## HfTa2Te6 in No. 12
r2SCAN+rVV10 results
remark: the magnetic order is undecided
magnetization M: 0.1 Bohr magnetons per atom